HSE06+D3 predicts that a two-dimensional structure of monoclinic HfZrS3Te (Pm) (1L) has an average nearest-neighbour interatomic distance of 2.586 Å, a height difference Δz between the highest and lowest atoms of 3.461 Å, an a-axis length of 3.730 Å and a cell length b of 12.86 Å.